{"formula": "CoGa₃(001) grown on BiOCl(001)", "xc": "r2SCAN+rVV10", "remark": "this method failed a lab check: work of separation", "work of separation [J m⁻²]": 0.37}
{"formula": "InSe(0001) [P6̄m2] grown on CaF₂(111)", "xc": "r2SCAN+rVV10", "work of separation [J m⁻²]": 0.29, "shortest interatomic distance across the interface [Å]": 3.38, "interface dipole potential [eV]": -0.06}
{"formula": "LuPd(111) grown on CoPt(101)", "xc": "r2SCAN+rVV10", "work of separation [J m⁻²]": 3.23, "shortest interatomic distance across the interface [Å]": 2.62, "Φ(LuPd) − Φ(CoPt) [eV]": -1.18}
{"formula": "SrS₂(112) grown on Ge₃N₄(101̄0)", "xc": "r2SCAN+rVV10", "work of separation [J m⁻²]": 1.71, "shortest interatomic distance across the interface [Å]": 2.30, "interface dipole potential [eV]": -1.16}